Calculated properties

Q: What does LAK on r²SCAN geometries give for an O atom (bonded to 4 Zn; 2.99 Å from the defect) at an O vacancy (charge +2; the missing O was bonded to 4 Zn; nearest metals Zn at 2.1 Å, Zn at 2.6 Å, Zn at 2.7 Å, Zn at 2.8 Å and Zn at 3.4 Å) in gallium zinc oxide (amorphous, 1 Ga per 5 Zn) (remark: such values missed their lab check; a learned potential made the glass; the sign means little, as η is near 1)?
A: The quadrupole coupling C_Q of ¹⁷O is 1.36 MHz.

Q: What does HSE06 on r²SCAN+rVV10 geometries give for wurtzite ZnO with Ca on 8.33% of the cation sites ((0001) film at -1% biaxial strain, one quasi-random Zn44Ca4O48 cell, lowest unconstrained path found for polarization reversal in 48 formula units)?
A: The computed band gap (at the transition state) is 2.75 eV.

Task: estimate the r²SCAN molecular dynamics result for the recoil ejection of H from the surface of p(2×2)-reconstructed Si(100) slab (initially adsorbate-free, tilted dimers) with HCl added at an areal density of 6.8 nm⁻² (kick along the outward normal to the H atom, which has 1 H-Si bond to the surface and lies 1.87 Å below the highest atom, 1.18 nm² cell at 0 K, one trajectory after a recoil of 3.861 eV).
Answer: kinetic energy of the H along the normal (at 2.1 fs) 2.66 eV, kinetic energy of the H along the normal (at 4.93 fs) 1.05 eV, kinetic energy of the H along the normal (at 9.61 fs) 0.32 eV, kinetic energy of the H along the normal (at 18.1 fs) 0.11 eV, kinetic energy of the H along the normal (at 29.1 fs) 0.11 eV and kinetic energy of the H along the normal (at 40.05 fs) 0.11 eV

Q: What does r²SCAN ΔSCF on r²SCAN+rVV10 geometries give for an O atom (in C9H17N2O3Zr; bonded to C and O; accepting an H bond from O; one of 2 alike) of the adsorbed product of the step O-Zr(C5H5)(NMe2)2* + O3 → O-Zr(NMe2)2(C5H5O3)* (earlier: ZrCp(NMe2)3 binds at O-H and loses NMe2 as HNMe2) on SiO₂(101) (α-cristobalite, single SiOH: 4.9 nm⁻²) (coverage 0.61 per nm²) (remark: not checked against measurements; the product may have lower forms)?
A: The initial-state part of the O 1s shift (relative to O bonded to O in gaseous O3) is -0.25 eV.

Q: What does RPBE//rev-vdW-DF2 give for atomic H on Al–Co-terminated CoAl(110) in the presence of 7.7 adsorbed CH₃ per nm² (0.91 nm² cell) (remark: the same calculation in rev-vdW-DF2 missed its lab check on clean surfaces)?
A: The formation energy (against H2(g)) is -0.31 eV and the change in adsorption energy from the clean surface (positive if weaker) is 0.29 eV.

Q: What does harmonic transition-state theory on RPBE//rev-vdW-DF2 give for the reaction Cu(hfac)(cod)* → Cu(CF3C(O)CC(CF3)O)(cod)* + H* on Al-terminated θ-CuAl2(001) precovered with 1.6 hfac per nm² (1.83 nm² cell, cod: 1,5-cyclooctadiene, hfac: hexafluoroacetylacetonate) (remark: the surface itself rearranges; the layer rearranges into a higher form than its reference, and a lower one may exist; may be too fast, as any rise to the separated fragments isn't counted)?
A: The log10 of the reaction probability per collision from the gas (300 °C, if the layer doesn't block it) is -30.0.

Q: What does DD-PBE0 on HSE06 geometries give for the V_C–Mg_C complex in carbon (C) (space group Fd3̄m) (charge -3, spin 1/2, about Ci symmetry, nucleus: C with 4 C at 1.53 to 1.55 Å, 3.86 Å from the atom with the most spin, mean of 2 alike)?
A: The isotropic ¹³C hyperfine coupling a is 6.91 MHz, the axial ¹³C hyperfine coupling b (A∥ = a + 2b) is 1.45 MHz and the net spin on the atom (in its Voronoi cell) is 0.009 electrons.

Q: What does r²SCAN+rVV10 give for the band of the Si-N stretch of NH2 bonded to Hf and Si (4 modes per cell) at the reacting site after the step N-H* + Hf(OMe)4 → N-Hf(OMe)3* + MeOH on (0001)-oriented β-Si₃N₄ with 6.0 NH₂ and 6.0 NH surface species per nm² (1.5 nm² cell) (remark: such values missed their lab check in r2SCAN+rVV10; the product may have lower forms)?
A: The harmonic wavenumber of the band's lowest mode is 792 cm-1, the harmonic wavenumber of the band's highest mode is 838 cm-1, the harmonic wavenumber (as seen by a field normal to the surface) is 835 cm-1 and the harmonic wavenumber (as seen by a field parallel to the surface) is 816 cm-1.

Task: estimate the DD-r²SCAN result for the Si_Hf–C_O complex in monoclinic hafnium oxide (on the O site with 3 Hf neighbours at a mean 2.08 Å, net spin 1 μB at charge +3 and 0 μB at charge +2) (remark: it has rearranged away from the named sites; the host also self-traps holes; such values missed their lab check).
Answer: emission width at 0 K (hole capture at charge +2) 0.62 eV

Task: estimate the r²SCAN-D4/SMD//B3LYP-D4 with 12 explicit outer waters result for the aqueous half-reaction [VO2F2(OH)]²⁻ + H⁺ + e⁻ ⇌ [VOF2(OH)2]²⁻ (remark: the method's mean absolute error on like measurements is 0.30 V).
Answer: standard reduction potential vs SHE 0.28 V

Task: estimate the DFT (r2SCAN) result for Zr_i in amorphous NbN (relaxed from the largest voids, mean over sites) (remark: this method missed its lab check; a learned potential made the glass; other atoms move most in some hops; single hops understate the barrier to diffusion).
Answer: barrier of the easiest single hop 1.97 eV

Task: estimate the harmonic transition-state theory on RPBE//rev-vdW-DF2 result for dissociation of adsorbed cyclo[C(CH₃)CH(O)CHCHCH] into adsorbed MeCp and adsorbed O on Ir(100).
Answer: log10 of the forward rate constant in s⁻¹ (200 °C) 6.8, log10 of the forward rate constant in s⁻¹ (300 °C) 8.0, log10 of the forward rate constant in s⁻¹ (400 °C) 8.8 and log10 of the backward rate constant in s⁻¹ (300 °C, per site at unit coverages) -0.5

Q: What does DFT (r2SCAN) give for Mo substituting for Ni at the (011) twin boundary in MnP-type NiSi (1.51 solute atoms per nm²) (remark: not checked against measurements)?
A: The segregation energy from the same sort of site in bulk NiSi (negative if bound) (most stable site) is -0.17 eV.

Q: What does r²SCAN with half a core hole give for an O atom (neighbours Ga at 1.82 Å (which has 4 O), Ga at 1.84 Å (4 O), Zn at 1.97 Å (4 O)) in amorphous In-Ga-Zn-O (In:Ga:Zn = 1:3:6) (defect-free, quenched sample 6, 1 eV broadening, energy scale calibrated to ZnO's measured peak) (remark: not checked against measurements; a learned potential made the glass)?
A: The peak cross-section of the O K-edge absorption (1st of 2 peaks) is 1.54 Mb and the peak cross-section of the O K-edge absorption (2nd of 2 peaks) is 0.44 Mb.

Task: estimate the r²SCAN+rVV10//rev-vdW-DF2 result for the HfSi(210) surface reaction SiBr₃Cl* → SiBr₃* + Cl* (Si-terminated slab, cell edges b < c < a) (remark: not checked against measurements).
Answer: reaction energy (each species adsorbed separately) -2.33 eV

Q: What does DFT (r2SCAN) give for a Ga atom (bonded to 4 O at 1.81 to 1.93 Å) in gallium zinc oxide (amorphous, 1 Ga per 1 Zn) (defect-free, quenched sample 3) (remark: such values missed their lab check; a learned potential made the glass)?
A: The quadrupole coupling C_Q of ⁷¹Ga is -13.8 MHz and the field-gradient asymmetry η is 0.85.

Task: estimate the r²SCAN+rVV10 with HSE06 band edges result for a Ptᵢ center in ordered AlSb₀.₇₅As₀.₂₅ (space group P4̄3m) (an ordered alloy, in the growth that favours it most, with chemical potentials relative to the elements of -1.91 eV for Pt) (remark: a lower state may be missing; the defect may not keep this charge in a larger cell; an unsure finite-size correction; not checked against measurements).
Answer: formation energy with Fermi level at valence band top (charge +3) 3.01 eV

Task: estimate the HISS result for an Al vacancy near the interface of Si₃N₄ on polar Al₀.₂₅Ga₀.₇₅N surfaces (3.9 Å into the Al0.25Ga0.75N from interface 2, the N face, (000-1), of Al0.25Ga0.75N against Si3N4, at a site bonded to 4 N) (remark: one site in one model; the same calculation in HSE06 missed its lab check).
Answer: effective correlation energy U (charge 0) 0.60 eV

Q: What does r²SCAN on r²SCAN+rVV10 geometries give for a C atom (bonded to 3 H and C, and to Ti of the surface) of intact adsorbed Ta(NtBu)(NEt2)3 on bare C54-TiSi2(001) (coverage 0.64 per nm²) (remark: the thin slab distorts; the surface is metastable, as it has a lower form; partly dissociated, with a bond stretched by over 18%; at best metastable, as a reacted form is lower; a bond of the surface opens)?
A: The Bader charge of C (ground state) is -0.10 e, the Bader charge of C (with the core hole, counting its charge) is -1.13 e and the adsorbate's gain of Bader electrons with the core hole (which overstates the charge transfer) is 0.49.

Q: What does HSE06 on r²SCAN geometries give for an H atom (neighbours Zn at 1.56 Å (which has 3 O); nearest O at 2.61 and 2.67 Å) at interstitial H (charge -1; as H on metal; nearest metals Zn at 1.6 Å, Zn at 2.4 Å, Zn at 2.4 Å, Zn at 2.7 Å and Zn at 3.2 Å) in amorphous In-Zn oxide (In:Zn = 1:3) (remark: such values missed their lab check, which had only other elements; a learned potential made the glass; usually not the lowest form at this charge; includes a lasting rearrangement of the glass)?
A: The quadrupole coupling C_Q of ²H is 0.072 MHz and the field-gradient asymmetry η is 0.06.

Q: What does r²SCAN with half a core hole give for an O atom (neighbours Ga at 1.80 Å (which has 4 O), Ga at 1.86 Å (4 O), Zn at 2.05 Å (5 O); 3.01 Å from the defect) at an O vacancy (charge 0; the missing O was bonded to 1 In and 2 Ga; nearest metals Ga at 1.8 Å, In at 1.8 Å, Ga at 2.8 Å, Ga at 3.3 Å and Zn at 3.3 Å) in amorphous In-Ga-Zn oxide (In:Ga:Zn = 1:3:2) (remark: such values missed their lab check; a learned potential made the glass)?
A: The shift of the onset of the O K-edge absorption (relative to the same atom without the defect) is -0.56 eV and the shift of the centroid of the O K-edge absorption (relative to the same atom without the defect) is 0.46 eV.

Q: What does harmonic transition-state theory on r²SCAN+rVV10//rev-vdW-DF2 give for the SiI₂-elimination step cyclo[C(CH₃)(SiI₂)CHCHCHCH]* → (MeCp)* + SiI₂* on an Si-terminated ZrSi₂(021) slab (cell axes ordered c < a < b) (remark: the same calculation in rev-vdW-DF2 missed its lab check on barriers)?
A: The log10 of the forward rate constant in s⁻¹ (200 °C) is 10.1, the log10 of the forward rate constant in s⁻¹ (300 °C) is 10.8, the log10 of the forward rate constant in s⁻¹ (400 °C) is 11.4 and the log10 of the backward rate constant in s⁻¹ (300 °C, per site at unit coverages) is 2.1.

Q: What does DFT (r2SCAN) give for an extra Ca atom in hydrogenated amorphous silicon carbonitride (SiCN:H) with 21% H (mean over cells' lowest sites) (remark: not checked against measurements; the glass is a bond-switching model; the guest binds to a flaw of the glass in some cells; a charge between them is left out, as it didn't stay on the guest)?
A: The transition level above valence band (+2/0) is 0.75 eV.

Task: estimate the B3LYP-D4/C-PCM result for the third transition state in the aqueous cleavage of the Si-Si bond of SiH2-Si on an edge of a ten-atom cage cut from silicon and capped with H, as on a (100) face (a cluster model of silicon) by HF2⁻ with NH4⁺ (3 further explicit waters, etchant at 1 mol/L, its parts already together, associative path; at this point: H transfer).
Answer: Si-Si distance (bond to the leaving group) 3.705 Å and magnitude of the imaginary frequency 1297 cm-1

Task: estimate the r²SCAN on HSE06 geometries result for a Re_Al center in α-alumina (space group R3̄c) (charge -1, spin 1/2, about C1 symmetry, nucleus: O with 3 Al at 1.81 to 1.93 Å and 1 Re at 2.09 Å, 2.09 Å from the atom with the most spin) (remark: in a test radical the isotropic part was over 25% off the all-electron value).
Answer: isotropic ¹⁷O hyperfine coupling a -7.15 MHz and axial ¹⁷O hyperfine coupling b (A∥ = a + 2b) -5.58 MHz

Task: estimate the binary-encounter-Bethe (BEB) theory on Hartree-Fock orbitals with an ωB97M-V threshold result for gaseous MgH(OiPr) (name: hydrido(isopropoxo)magnesium) (remark: not checked against measurements).
Answer: total electron-impact ionization cross section at 10 eV 0.0806 Å², total electron-impact ionization cross section at 12 eV 0.612 Å² and total electron-impact ionization cross section at 15 eV 1.98 Å²

Q: What does DFT (r2SCAN) give for the O_Se–Nb_W complex in 2H-tungsten diselenide (2H polytype, at the measured lattice, charge -1, Cs symmetry, local vibrational mode: the highest of 5)?
A: The isotope shift of the harmonic wavenumber (¹⁸O in place of ¹⁶O at the defect's O) is -27.7 cm-1.

Q: What does r²SCAN on r²SCAN+rVV10 geometries give for 2H-stacked WSe₂ (P63/mmc) in which osmium substitutes for 4.17% of the tungsten atoms (impurity density 6.7×10²⁰ cm⁻³) (bulk layered crystal, periodic array of neutral dopants, at the undoped r2SCAN+rVV10 lattice, site symmetry mm2, no spin-orbit coupling) (remark: not checked against measurements)?
A: The band velocity relative to the undoped band's (corrected for the array's band folding, conduction band, at the level that one electron per dopant would reach) is 1.01, the spectral weight kept by the unfolded band (conduction band, at the level that one electron per dopant would reach) is 71 %, the share of the band on Os (conduction band, at the level that one electron per dopant would reach) is 6.8 % and the share of the band on the replaced atom before doping (conduction band, at the level that one electron per dopant would reach) is 3.2 %.

Task: estimate the ωB97M-V/SMD//B3LYP-D4 with 12 explicit outer waters result for [Ba(C₂H₆O₇P₂)(H₂O)₇] in water (tricapped trigonal prismatic, singlet, ligand bound by 2 phosphoryl O, protonated at alcohol O and phosphoryl O ×2; ligand, in any protonation state: 1-hydroxyethane-1,1-diphosphonate).
Answer: total intrinsic atomic orbital charge on the outer waters -0.03 e

Q: What does LAK on r²SCAN geometries give for an O atom (bonded to 1 In and 3 Zn; 3.34 Å from the defect) at an O vacancy (charge 0; the missing O was bonded to 1 In and 3 Zn; nearest metals Zn at 1.5 Å, Zn at 1.7 Å, Zn at 1.8 Å, In at 2.8 Å and In at 2.9 Å) in indium zinc oxide (amorphous, 1 In per 2 Zn) (remark: such values missed their lab check; a learned potential made the glass)?
A: The quadrupole coupling C_Q of ¹⁷O is -2.02 MHz.

Q: What does LAK on r²SCAN geometries give for an In atom (bonded to 6 O; 3.60 Å from the defect) at an O vacancy (charge +2; the missing O was bonded to 2 In and 2 Ga; nearest metals Ga at 2.2 Å, Ga at 2.3 Å, In at 2.3 Å, In at 2.4 Å and Ga at 3.6 Å) in amorphous In-Ga oxide (In:Ga = 3:1) (remark: such values missed their lab check, which had only other elements; a learned potential made the glass)?
A: The quadrupole coupling C_Q of ¹¹⁵In is 102 MHz.

Task: estimate the r²SCAN+rVV10 result for the band of the skeletal bend at Mo bonded to Cl, two O and S (one mode per cell) at the reacting site after the step S-H* + MoO2Cl2 → S-MoO2Cl* + HCl on zinc-blende ZnS(110), with one H2S for each top Zn, a third of them split into SH and H (1.2 nm² cell) (remark: the product may have lower forms).
Answer: harmonic wavenumber 329 cm-1 and harmonic wavenumber with D in place of H 328 cm-1